Q: What does PBEsol give for the (110) tetragonal Ti3WNi2 surface (P4/mmm) (8.7-Å-thick slab)?
A: The surface energy is 2.3 J/m2.

Task: estimate the r²SCAN result for the (110) monoclinic Mg2Si3O8 surface (C2/m) (14.2-Å-thick slab).
Answer: ionization energy 7.7 eV

Task: estimate the PBEsol result for BaSr2TeS2 (Cc).
Answer: bulk modulus 43 GPa

Q: What does r²SCAN give for rhombohedral Zr2Ti3C5 (R-3m)?
A: The density of states within about 0.4 eV of the Fermi level is 0.144 states/eV per atom.

Task: estimate the HSE06 result for tetragonal La2MnIr3P4 (P-4m2).
Answer: density of states within about 0.4 eV of the Fermi level 0.324 states/eV per atom

Q: What does HSE06 give for the (11-20) trigonal SrMgIrO6 surface (P312) (5.2-Å-thick slab) (remark: doubtful: it includes the strain energy of another functional's geometry)?
A: The surface energy is 0.6 J/m2.

Q: What does PBEsol give for a neutral Na-on-La antisite in NaSr2LaS4 (P2/m) (32-atom cell) (remark: doubtful: the moment doesn't fit the electron count, so bands are partly filled on this k-mesh)?
A: The net spin moment of the cell is 1.345 μB and the largest spin moment on one atom is 0.221 μB.

Q: What does rVV10 give for a two-dimensional crystal of rhombohedral CrS2 (R3m) (1 ML)?
A: The cleavage energy is 0.5 J/m2.

Q: What does MACE-MPA-0 (machine-learned potential) give for monoclinic La6IrRhO14 (C2/m)?
A: The shear modulus (Hill average) is 50.94 GPa, the Young's modulus (Hill average) is 132.2 GPa, the highest zone-centre vibration of the computed cell is 579.6 cm⁻¹, the energy of mixing from La3IrO7 and La3RhO7 in the Cmcm structure is -8.142 meV/atom, the Poisson's ratio (Hill average) is 0.298 and the longitudinal speed of sound in a polycrystal is 5.040 km/s.

Q: What does BEEF-vdW give for orthorhombic Mg3SSe2 (Immm) (remark: doubtful: it includes the strain energy of another functional's geometry)?
A: The energy of formation is -1.3 eV/atom.

Task: estimate the r²SCAN result for cubic Be3HgSe4 (P-43m).
Answer: density 5.643 g/cm³, mean distance to the nearest neighbour 2.322 Å, lattice constant a 5.428 Å, mean distance from Hg to its 4 nearest neighbours 2.573 Å and mean distance from Be to its 4 nearest neighbours 2.286 Å

Task: estimate the LDA result for Ir-site Sb in monoclinic RhIr2Te6 (C2/m) (1 of 12 replaced) (remark: doubtful: it includes the strain energy of another functional's geometry).
Answer: substitution energy 1.1 eV